the (110) NPtZr3 surface in Cmcm (12.8 Å slab) was studied in HISS, where its density of states within about 0.2 eV of the Fermi energy equals 0.473 states/eV per atom. Within r2SCAN+SOC, a neutral missing In atom (14-fold site) in Ag4In8Sr in C2/m (26-atom supercell, referenced to the pure elements) (remark: doubtful: it includes the strain energy of another functional's geometry) is found to have a formation enthalpy of 0.48 eV. the (11-20) Ga2MnRh3 surface in P-3m1 (4.2 Å slab) was studied in r2SCAN meta-GGA, where its net magnetic moment μ equals 0.74 Bohr magnetons per atom. Hf8Sn in I4/mmm was studied in r2SCAN+SOC (remark: doubtful: it includes the strain energy of another functional's geometry), where its heat of formation equals -0.11 eV per atom. A Cu-on-Au substitution (site 1 of 3) in Au4Ba3 in R-3 (substitution level 1/16) was studied in r2SCAN meta-GGA, where its substitution energy E_sub equals 1.55 eV. Within PET-OMat-S (machine-learned potential), Ag4Cu5 in C2/m is found to have a G_VRH of 26.68 GPa, an E_Hill of 74.05 GPa, a VRH Poisson's ratio of 0.388, a longitudinal sound velocity v_l (polycrystalline) of 3.906 km/s, a speed of sound (shear waves, polycrystal) of 1.673 km/s and a θ_D from elastic constants of 230.8 K. Within DFT (PBEsol), a thin film exposing the (10-11) face of aluminum (Al) (around 11 angstroms thick, outermost aluminum swapped out for copper) is found to have a density of states within about 0.2 eV of the Fermi energy of 0.375 states/eV per atom. Within DFT (PBEsol), the (110) AlAuScZn surface in F-43m (4.5 Å slab) is found to have a theoretical band gap of 0.00 eV. A thin film exposing the (101) face of B2Co2Gd (around 10 angstroms thick, outermost cobalt swapped out for iridium) was studied in HSEsol, where its net magnetic moment μ equals 1.43 Bohr magnetons per atom. Within DFT (PBEsol), Hf2N8Sc3Ti3 in C2/m is found to have a volume per atom of 10.5 Å^3/atom. Within DFT (PBEsol), the (11-20) CaCuPdZn surface in R3m (4.3 Å slab) is found to have a surface energy per unit area of 1.12 J m-2. The (101) facet of iron indium selenide (FeIn2Se4) in I-42m (15.4 Å slab) was studied in HSE06 hybrid DFT, where its maximum spin magnetic moment on a single atom equals 3.560 μ_B. Within HSE06 hybrid DFT, the (001) surface of Hf2N in Pnnm (6.4 Å film) is found to have a vacuum work function of 3.30 eV. Within r2SCAN+D3(BJ), neutral antisite S on the Sn sublattice (site 1 of 2) in PtS8Sn2Ti in P2/m (24-atom host supercell) is found to have a density of states within about 0.4 eV of the Fermi energy of 0.158 states/eV per atom. Within HSE12s, a thin film exposing the (100) face of RhSrZn (film thickness ~9 Å, plane indexed on the ordered lattice, Ru replacing the outermost Rh atoms) is found to have a theoretical band gap of 0.00 eV. Within DFT (PBEsol), a Si-on-Ga substitution in Ga2La2Sn in P4/mbm (substitution level 1/12) is found to have a density of states within about 0.4 eV of the Fermi energy of 0.598 states/eV per atom. Within DFT-LDA, a Pd-on-Sc substitution in B1 scandium monoselenide (substitution level 1/16) (remark: doubtful: it includes the strain energy of another functional's geometry) is found to have a substitution energy E_sub of 1.77 eV. Within r2SCAN meta-GGA, Hf substituting for Ag in AgAlS2 in P3m1 (1 in 9) (remark: doubtful: it includes the strain energy of another functional's geometry) is found to have a substitution energy E_sub of 0.68 eV. the (010) CuSc3 surface in Pnma (13.0 Å slab) was studied in r2SCAN meta-GGA, where its vacuum work function equals 3.20 eV. Within r2SCAN meta-GGA, the (001) Ga2InPd8 surface in Immm (12.1 Å slab) is found to have a mean nearest-neighbor separation of 2.588 angstrom, a distance between the top and bottom atomic planes of the slab of 10.29 angstrom and a shortest interatomic distance d_min of 2.493 angstrom. HfSe6TiV in Cm was studied in r2SCAN+D3(BJ), where its heat of formation equals -1.19 eV per atom. SrNiCu2Ga4 in R-3m was studied in SevenNet-0 (machine-learned potential), where its elastic constant C11 equals 116.6 GPa, its elastic constant C12 equals 80.51 GPa, its elastic constant C13 equals 53.81 GPa, its elastic constant C33 equals 106.9 GPa and its elastic constant C44 equals -11.91 GPa. Ti substituting for V (site 2 of 3) in V2O3 in R-3 (25% Ti) was studied in WC, where its density of states within about 0.4 eV of the Fermi energy equals 0.723 states/eV per atom, its spin polarization P close to the Fermi level equals 29.94 %, its net spin magnetic moment per cell equals 2.479 μ_B and its maximum spin magnetic moment on a single atom equals 1.181 μ_B. Neutral antisite Ni on the Ge sublattice in GeInNi in F-43m (24-atom supercell, referenced to the pure elements) was studied in r2SCAN meta-GGA (remark: doubtful), where its formation enthalpy equals 0.92 eV.